Computed values

silicon(IV) sulfide (P2$_1$/c, no. 14), bismuth-on-silicon substitution, on 1 of 12 sublattice sites / LDA / calculated widest gap near the Fermi level: 2.081 eV / calculated gap between filled and empty levels: 0.152 eV